DFT results

r2SCAN gives ordered Na<sub>0.5</sub>Li<sub>0.5</sub>AsS<sub>2</sub> (P1) a K<sub>0</sub> of 23 GPa.

r2SCAN predicts that the yttrium scandium zirconium nitride YSc<sub>2</sub>ZrN<sub>4</sub> (R3m) has a K<sub>0</sub> of 211 GPa.

r²SCAN+rVV10 gives CaGeSe2 (Pm) a K<sub>0</sub> of 43 GPa.

r2SCAN predicts that the titanium tin oxide Ti<sub>3</sub>SnO<sub>8</sub> (P2) has a K<sub>0</sub> of 217 GPa.

r2SCAN predicts that CeMnNi<sub>4</sub> intermetallic (F-43m) has a K<sub>0</sub> of 146 GPa.

r²SCAN+rVV10 predicts that Rb2YBiSe4 (P2/m) has a K<sub>0</sub> of 40 GPa.

r²SCAN+rVV10 gives NpO2Br2 (I4/mmm) a K<sub>0</sub> of 41 GPa.

r2SCAN gives La3Mg7Al4 (C2/m) a K<sub>0</sub> of 48 GPa.

r2SCAN predicts that the yttrium nickel germanide Y<sub>3</sub>Ni<sub>2</sub>Ge<sub>3</sub> (Cmcm) has a K<sub>0</sub> of 102 GPa.

r2SCAN gives Sr<sub>3</sub>Pt<sub>2</sub>Ga<sub>4</sub> intermetallic (C2/m) a K<sub>0</sub> of 56 GPa.

r2SCAN predicts that Y<sub>2</sub>NiIr<sub>3</sub> intermetallic (R-3m) has a K<sub>0</sub> of 192 GPa.

r2SCAN gives MgZrCu (I4mm) a K<sub>0</sub> of 76 GPa.

r²SCAN+rVV10 predicts that NaGaCl<sub>4</sub> (sodium tetrachlorogallate) (P2<sub>1</sub>2<sub>1</sub>2<sub>1</sub>) has a K<sub>0</sub> of 17 GPa.

r2SCAN gives the tantalum niobium germanide TaNb<sub>2</sub>Ge<sub>6</sub> (C222) a K<sub>0</sub> of 158 GPa.

r2SCAN predicts that the platinum gallium silicide Pt<sub>3</sub>Ga<sub>5</sub>Si (C2/c) has a K<sub>0</sub> of 140 GPa.

r2SCAN predicts that YAu2Zn2 (I4/mmm) has a K<sub>0</sub> of 104 GPa.

r2SCAN predicts that BiCaFO<sub>2</sub> (P2<sub>1</sub>/m) has a K<sub>0</sub> of 51 GPa.

r2SCAN gives As<sub>2</sub>GeSc<sub>6</sub>Se<sub>3</sub> (C2/m) a K<sub>0</sub> of 86 GPa.

r2SCAN predicts that Nb<sub>2</sub>PtAu<sub>2</sub> intermetallic (Immm) has a K<sub>0</sub> of 205 GPa.

r2SCAN predicts that CaSc<sub>2</sub>Ga<sub>3</sub> intermetallic (P4/mmm) has a K<sub>0</sub> of 65 GPa.

r2SCAN gives Ca<sub>2</sub>Ge<sub>2</sub>OSc<sub>2</sub> (I4/mmm) a K<sub>0</sub> of 74 GPa.

r2SCAN predicts that Sr<sub>2</sub>NCl (strontium nitride chloride) (R-3m) has a K<sub>0</sub> of 53 GPa.

r²SCAN+rVV10 gives Sb<sub>3</sub>SnTe<sub>6</sub> (Cm) a K<sub>0</sub> of 32 GPa.

r2SCAN gives BaCeO<sub>3</sub> (barium cerium oxide) (Pnma) a K<sub>0</sub> of 120 GPa.